Computed values

BiAsTe2Se [R3m]
functional: DFT (r2SCAN)
electronic part of the relative permittivity (εel): 29.66

BaMgTl3 [I-4m2]
functional: DFT (PBEsol)
formation energy per atom: -0.28 eV per atom

β-HfNI
functional: HSE06+D3
volume per atom: 19.7 A^3/atom

KCaSb [P4/nmm]
functional: hybrid DFT (HSE06)
calculated band gap Eg: 2.20 eV

ScI3Cl2 [C2/m]
functional: DFT (r2SCAN)
electronic part of the relative permittivity (εel): 5.18

Ca2CoGa4Ge2 [I4/mmm]
functional: DFT (r2SCAN)
flat-surface absorptance averaged over the solar spectrum: 47 %
LSPR quality factor −ε′/ε″ (λ = 555 nm): 0.00
reflectance R at λ = 555 nm: 51 %
visible light transmittance of a film 10 nm thick: 24 %
polarised reflectance contrast ΔR at 555 nm: 1 points
median-to-maximum ratio of the plasma frequencies along the three principal axes: 1

suolunite (Ca2Si2O5(OH)2·H2O) [Fdd2]
functional: DFT (r2SCAN)
D_calc: 2.72 g/cm3
energy relative to competing phases: -1 meV/atom
cohesive energy (E_coh): 5.29 eV per atom
observed: density = 2.683 g/cm³ (suolunite)

LiZr3SbTe3 [P21/m]
functional: r2SCAN+rVV10
volume per atom: 26.9 A^3/atom

PbBiO2I [I4mm]
functional: hybrid DFT (HSE06)
calculated band gap Eg: 2.58 eV
observed: PbBiO2I (I4/mmm): band gap = 1.9 eV

CaSiN2 [I-42d]
functional: DFT (r2SCAN)
effective hole mass mh* along the direction of largest mass: 5.92 m_e
VB1–VB2 splitting at the VBM: 0.00 eV
smallest splitting between the lowest and next conduction bands near the conduction band minimum: 0.51 eV
smallest energy separation to the next band among states near the valence band maximum: 0.00 eV

In2Te3S2 [Cmc21]
functional: r2SCAN+rVV10
electron band mass: 0.49 m_e

ordered SnTe0.25Se0.75 [Pm]
functional: vdW-DF3-opt2
D_calc: 6.13 g/cm3
energy relative to competing phases: 20 meV/atom